Computed values

Within r2SCAN meta-GGA, tetragonal ordered PbZr0.75Ti0.25O3 (space group I4mm) is found to have a density of 7.85 g/cm³, an energy above competing phases of 40 meV/atom and a cohesive energy of 6.01 eV/atom.
Within r2SCAN+U, Ba2FeUO6 (space group Fm-3m) is found to have a density of 7.50 g/cm³ and an energy above competing phases of -39 meV/atom.
Within r2SCAN+rVV10, CuAlSeS (space group I212121) is found to have a density of 4.24 g/cm³, an energy above competing phases of 8 meV/atom and a cohesive energy of 4.26 eV/atom.
triclinic RuSc6La17O36 (space group P1) was studied in r2SCAN meta-GGA, where its density equals 5.60 g/cm³, its energy above competing phases equals 96 meV/atom and its cohesive energy equals 6.89 eV/atom.
Within r2SCAN meta-GGA, hexagonal Tb5Ge3C (space group P63/mcm) is found to have a density of 8.31 g/cm³, an energy above competing phases of 32 meV/atom and a states at Fermi level of 0.76 per eV per atom.
Within r2SCAN meta-GGA, orthorhombic GaCuPd3 (space group Cmcm) is found to have a density of 10.79 g/cm³, an energy above competing phases of 6 meV/atom, a cohesive energy of 4.25 eV/atom and a states at Fermi level of 0.27 per eV per atom.
Sb4Se3S3 (space group Pmc21) was studied in r2SCAN+rVV10, where its density equals 5.26 g/cm³, its energy above competing phases equals 7 meV/atom and its cohesive energy equals 3.15 eV/atom.
BaNb2O6 (space group Pmma) was studied in r2SCAN+rVV10, where its density equals 5.53 g/cm³, its energy above competing phases equals 38 meV/atom and its cohesive energy equals 6.78 eV/atom. When BaNb2O6 (orthorhombic) is measured, the density is 5.44 g/cm³ (298 K).
monoclinic VMg4O5 (space group C2/m) was studied in r2SCAN+U, where its density equals 4.00 g/cm³ and its energy above competing phases equals 4 meV/atom.
Hf3ZrN (space group Cm) was studied in r2SCAN meta-GGA, where its density equals 11.31 g/cm³, its energy above competing phases equals 39 meV/atom, its cohesive energy equals 6.72 eV/atom and its states at Fermi level equals 0.30 per eV per atom.
rhombohedral PbGeB2O6 (space group R-3) was studied in r2SCAN meta-GGA, where its density equals 5.97 g/cm³, its energy above competing phases equals 17 meV/atom and its cohesive energy equals 5.69 eV/atom.
monoclinic ordered Mg0.8Zn0.2Se (space group P21) was studied in r2SCAN meta-GGA, where its density equals 3.62 g/cm³, its energy above competing phases equals 8 meV/atom and its cohesive energy equals 3.44 eV/atom.